With r2SCAN, we obtain for La2Ir4AlGe3 in P-4m2 a mean Bader charge (La) of 1.63 e, a mean Bader charge (Ir) of -1.45 e, a mean Bader charge (Al) of 1.88 e and a mean Bader charge (Ge) of 0.22 e.

Calculations on Hf₆RhIn₂ in P6̄2m with r2SCAN yield a mean Bader charge (Hf) of 0.92 e, a mean Bader charge (Rh) of -2.51 e and a mean Bader charge (In) of -1.51 e.